Calculated properties

With r2SCAN+rVV10, we obtain for lithium mercury gallium chloride (Li2HgGa2Cl6) in P-1, triclinic a Ga NQCC (absolute value) of 43.9 MHz and a highest-frequency Ga NQR line of 22.6 MHz.